DFT results

compound; space group; functional; result
triclinic Pb7PtZr8O24; No. 1; B3LYP; "density 7.77 g/cm³; energy above competing phases 97 meV/atom"
tetragonal ThSnPo; No. 129; DFT-r2SCAN; "density 9.86 g/cm³; energy above competing phases 9 meV/atom; cohesive energy 4.72 eV/atom; states at Fermi level 0.19 per eV per atom"
tetragonal Ca2Ti2O5Cl2; No. 139; r²SCAN+rVV10; "density 3.24 g/cm³; energy above competing phases 14 meV/atom; cohesive energy 6.09 eV/atom"
hexagonal Sc2GaTe; No. 194; DFT (LDA); "density 5.40 g/cm³; energy above competing phases 187 meV/atom; states at Fermi level 0.58 per eV per atom"